When Ti2CN (Pmmn, #59) is calculated with HSE06 hybrid DFT, the theoretical energy band gap is 0.00 eV. We ran DFT-LDA on MgCdZn3Te5 (Imm2) and found that its theoretical energy band gap is 1.23 eV.